Within DFT (PBEsol), a neutral vacancy on the Ga sublattice (V_Ga) in GaInS2 (Pmn21, orthorhombic) (supercell size: 32 atoms) is found to have a mean outward shift of the defect site's first shell of neighbours of -0.185 Å and a largest shift of a host atom of 0.821 Å.
The (11-20) surface of InBP2 (R3m) (3.6 Å film) was studied in DFT (PBEsol), where its mean distance to the nearest neighbour equals 2.036 Å, its distance between the film's outermost nuclei equals 2.686 Å and its shortest distance between two atoms equals 1.863 Å.